{"formula": "SnGeSe4", "sg": "P2221", "case": "4 + 4 superlattice", "xc": "r²SCAN", "average bond length from Sn to its 4 closest atoms [Å]": 2.548}
{"formula": "AuAlSn", "sg": "Pmmn", "case": "2 + 2 superlattice", "xc": "PBEsol", "average bond length from Sn to its 4 closest atoms [Å]": 2.873}
{"formula": "SnPbO2", "sg": "Pma2", "case": "1 + 1 superlattice", "xc": "r2SCAN+rVV10", "average bond length from Sn to its 4 closest atoms [Å]": 2.242}